* short-circuited capacitor of (001)-oriented monoclinic ZrO₂ (space group P21/c) with (110)-oriented iridium electrodes, 8 cation planes thick, clamped to the polar phase's lattice, twofold axis a along the polar phase's long axis, fcc Ir strained to fit the film, abrupt single-domain model, at the narrower of its two interfaces: r²SCAN+rVV10 (remark: not checked against measurements) number of contacts per unit area between film O and electrode Ir atoms 7.5 per nm², minimum O(film)–Ir(electrode) interatomic distance d_min 1.99 Å, mean contact distance d(O_film–Ir_electrode) 2.06 Å, number of contacts per unit area between film Zr and electrode Ir atoms 17.5 per nm², minimum Zr(film)–Ir(electrode) interatomic distance d_min 2.88 Å, mean contact distance d(Zr_film–Ir_electrode) 3.22 Å